Calculations on Hf4InGa [Cmmm] with PBEsol yield a volume per atom of 20.3 Å³ per atom.
With vdW-DF3-opt2, we obtain for Ge2HfSiO8 [Pmmm] a volume per atom of 10.0 Å³ per atom.